Computed values

yttrium rhodium germanide Y₂RhGe₃ [Pmm2, #25] | r2SCAN meta-GGA | occupation n_4p per Ge atom 2.9 | barycentre of the filled part of the Ge 4p band referenced to the Fermi energy -3.30 eV
intermetallic Zr₄TiFe₅ [P4/mmm, #123] | r2SCAN meta-GGA | Zr 4d projected DOS at the Fermi level (states/eV per Zr atom) 0.44 | Ti 3d projected DOS at the Fermi level (states/eV per Ti atom) 0.68 | Fe 3d projected DOS at the Fermi level (states/eV per Fe atom) 0.94